Calculated properties

We ran PET-OMat-S (machine-learned potential) on TaNb₆VSe₄ (space group I4mm) (remark: doubtful: it includes the strain energy of another functional's geometry) and found that its energy of mixing from TaNb3Se2 and Nb3VSe2 in the P4mm structure is 3.853 meV/atom.